DFT results

Formula  Case  Theory  Remark  ⁷¹Ga C_Q [MHz]  EFG tensor asymmetry
amorphous InGaZnO4 (cooled at 3 K/ps)  Ga atom (with a share of the trapped electrons; neighbours O at 1.86, 1.90 and 1.97 Å; nearest metal In at 2.72 Å; 3.58 Å from the defect) at interstitial H (charge -1; as a hydroxyl; nearest metals Ga at 2.6 Å, Ga at 2.6 Å, Zn at 3.1 Å, Zn at 3.1 Å and Zn at 3.2 Å)  r2SCAN  such values missed their lab check; a learned potential made the glass; metals trap two of the electrons, and in HSE06 such forms are almost never as stable as charge +1; includes a lasting rearrangement of the glass  -16.9  0.46